hybrid DFT (HSE06) run on a Ga vacancy near the interface of Al2O3 on GaN(0001), 6.1 Å into the GaN from interface 1, the Ga face, (0001), of GaN against Al2O3, at a site bonded to 4 N (remark: one site in one model; this method missed its lab check) finished: Fermi contact coupling of 14N at the atom carrying the most spin, charge state -2 = 38.3 MHz
hybrid DFT (HSE06) run on an O vacancy with added N near the interface of orthorhombic Hf0.5Zr0.5O2(100) on amorphous SiO2, 0.7 Å into the orthorhombic Hf0.5Zr0.5O2 from interface 1 (remark: one site in one model; this method missed its lab check) finished: Fermi contact coupling of 14N at the atom carrying the most spin, charge state 0 = 20.9 MHz
hybrid DFT (HSE06) run on oxygen-vacancy–nitrogen complex near the interface of an amorphous Al₂O₃ film on amorphous InGaZnO₄, 2.0 angstroms inside the Al₂O₃ (amorphous) from interface 2 (remark: one site in one model; its depth differs with its charge; this method missed its lab check) finished: Fermi contact coupling of 14N at the atom carrying the most spin, charge state +2 = 41.0 MHz
hybrid DFT (HSE06) run on oxygen interstitial close to the SiO₂/Si₃N₄ interface, site in a-Si₃N₄ at 0.5 Å from interface no. 1, coordinated by 2 Si in the +1 state and by 2 Si in the -2 state (remark: one site in one model; this method missed its lab check) finished: Fermi contact coupling of 14N at the atom carrying the most spin, charge state +1 = 22.1 MHz
hybrid DFT (HSE06) run on N dangling bond (backed by two Si and one Ga) near the interface of Si₃N₄ on the polar faces of Al₀.₂₅Ga₀.₇₅N, 1.1 Å into the amorphous Si3N4 from interface 1, the metal face, (0001), of Al0.25Ga0.75N against Si3N4 (remark: one site in one model; this method missed its lab check) finished: Fermi contact coupling of 14N at the atom carrying the most spin, charge state 0 = 39.0 MHz
hybrid DFT (HSE06) run on an O vacancy with added N near the interface of amorphous HfO2 on amorphous InGaZn4O7, 2.7 Å into the amorphous InGaZn4O7 from interface 1 (remark: one site in one model; this method missed its lab check) finished: Fermi contact coupling of 14N at the atom carrying the most spin, charge state +3 = 25.3 MHz
hybrid DFT (HSE06) run on oxygen-vacancy–nitrogen complex near the interface of an amorphous HfO₂ film on amorphous InGa₃Zn₂O₈, 2.0 angstroms inside the HfO₂ (amorphous) from interface 1 (remark: one site in one model; this method missed its lab check) finished: Fermi contact coupling of 14N at the atom carrying the most spin, charge state +4 = 41.6 MHz
hybrid DFT (HSE06) run on oxygen-vacancy–nitrogen complex near the interface of an amorphous Al₂O₃ film on amorphous InGaZn₄O₇, 0.2 angstroms inside the Al₂O₃ (amorphous) from interface 1 (remark: one site in one model; this method missed its lab check) finished: Fermi contact coupling of 14N at the atom carrying the most spin, charge state +2 = 33.0 MHz
hybrid DFT (HSE06) run on an O vacancy with added N near the interface of amorphous SiO2 on amorphous InGaZnO4 (model 2), 1.8 Å into the amorphous SiO2 from interface 2 (remark: one site in one model; this method missed its lab check) finished: Fermi contact coupling of 14N at the atom carrying the most spin, charge state +2 = 35.6 MHz
hybrid DFT (HSE06) run on oxygen-vacancy–nitrogen complex near the interface of an amorphous HfO₂ film on amorphous In₂O₃, 6.5 angstroms inside the In₂O₃ (amorphous) from interface 1 (remark: one site in one model; this method missed its lab check) finished: Fermi contact coupling of 14N at the atom carrying the most spin, charge state +4 = 41.8 MHz
hybrid DFT (HSE06) run on C vacancy with 4 N in place of 4 Si beside it near the interface of SiO2 on the polar faces of 4H-SiC, distance from interface 1 3.8 Å, within 4H-SiC, (0001) Si-face in contact with SiO₂ (remark: one site in one model; this method missed its lab check) finished: Fermi contact coupling of 14N at the atom carrying the most spin, charge state +3 = 41.8 MHz
hybrid DFT (HSE06) run on V_O complex with 2 N replacing 2 neighboring O, near the a-Al₂O₃/a-InGa₃Zn₂O₈ interface, 0.3 angstroms inside the InGa₃Zn₂O₈ (amorphous) from interface 1 (remark: one site in one model; this method missed its lab check) finished: Fermi contact coupling of 14N at the atom carrying the most spin, charge state +3 = 18.1 MHz
hybrid DFT (HSE06) run on N-for-O substitution with H introduced near the bixbyite In₂O₃(001)/amorphous Al₂O₃ heterointerface, at a depth of 7.2 Å from interface 1 in bixbyite In₂O₃ (remark: one site in one model; the passivant doesn't stay bonded at the defect; this method missed its lab check) finished: Fermi contact coupling of 14N at the atom carrying the most spin, charge state +1 = 26.5 MHz